DFT results

Bi(0001) on a MgO(110) (rock salt structure) substrate was studied in r²SCAN+rVV10, where its equilibrium interfacial distance d$_{0}$ equals 2.61 Å. Within r²SCAN+rVV10, TiAl(101) on a ZrO$_{2}$(100) (polar orthorhombic hafnia structure) substrate is found to have an equilibrium interfacial distance d$_{0}$ of 1.37 Å. Within r²SCAN+rVV10, TiN(001) on a BeO(11−20) (wurtzite structure) substrate is found to have an equilibrium interfacial distance d$_{0}$ of 2.75 Å. Co(0001) on Hf-ended SrHfO3(101) (orthorhombic perovskite structure) was studied in r²SCAN+rVV10, where its equilibrium interfacial distance d$_{0}$ equals 2.22 Å. Within r²SCAN+rVV10, Al(111) on a BeAl$_{2}$O$_{4}$(100) (olivine structure) substrate is found to have an equilibrium interfacial distance d$_{0}$ of 2.02 Å. TiAl(101) on a HfO$_{2}$(210) (polar orthorhombic hafnia structure) substrate was studied in r²SCAN+rVV10, where its equilibrium interfacial distance d$_{0}$ equals 1.91 Å. Within r²SCAN+rVV10, Pt(111) on a Li$_{3}$PO$_{4}$(110) (lithiophosphate structure) substrate is found to have an equilibrium interfacial distance d$_{0}$ of 2.32 Å. Within r²SCAN+rVV10, Sb(0001) on a Li$_{2}$SiO$_{3}$(100) (lithium metasilicate structure) substrate is found to have an equilibrium interfacial distance d$_{0}$ of 3.12 Å.